[DFT-r2SCAN] tetragonal Rb2KInF6 (remark: has imaginary modes): ε_s = 8